First-principles data

According to r2SCAN, P on the Ni site at the (111) twin boundary in MnP-type NiSi (solute concentration per unit boundary area: 0.88 nm⁻²) has a minimum P-Ni distance of 2.24 Å, a minimum P-Si distance of 2.36 Å and a change in grain boundary normal expansion with respect to the clean boundary of 0.09 Å.